| Compound | Symmetry | System | Method | Result |
|---|---|---|---|---|
| 1T'-tantalum ditelluride | C2/m, No. 12 | at p = 1.5 GPa | r2SCAN+D3(BJ) | longest Ta–neighbour distance in the first coordination sphere 2.893 angstrom; volumetric strain -3.465 % |
| HfTa₄C₃N | Cm, No. 8 | +1% strain applied along the [100] axis | r2SCAN | longest Ta–neighbour distance in the first coordination sphere 2.277 angstrom; mean lateral strain ε_lat -0.244 % |
| lutetium tantalate | Cmc2₁, No. 36 | +1% strain applied along the [001] axis | r2SCAN | longest Ta–neighbour distance in the first coordination sphere 2.153 angstrom; mean lateral strain ε_lat -0.199 % |
| TaVSi₆C₈ | Pm, No. 6 | +1.5% strain applied along the [100] axis | r2SCAN | longest Ta–neighbour distance in the first coordination sphere 2.100 angstrom; mean lateral strain ε_lat -0.254 % |
| Ta₂Nb₂CN₃ | Cm, No. 8 | -2% strain applied along the [100] axis | r2SCAN | longest Ta–neighbour distance in the first coordination sphere 2.235 angstrom; mean lateral strain ε_lat 0.509 % |
| Y3TaO7 | Cmcm | -1% biaxial strain in the (010) plane | r2SCAN | longest Ta–neighbour distance in the first coordination sphere 1.982 angstrom; strain along the (010) plane normal 0.702 % |
| Ta₃B₄ | Immm, No. 71 | biaxial ε_∥ = -1.2%, (001) plane | r2SCAN | longest Ta–neighbour distance in the first coordination sphere 2.573 angstrom; strain along the (001) plane normal 0.719 % |
| Ta₃SBr₇ | Cm, No. 8 | +3% strain applied along the [010] axis | r2SCAN+D3(BJ) | longest Ta–neighbour distance in the first coordination sphere 2.892 angstrom; mean lateral strain ε_lat -0.702 % |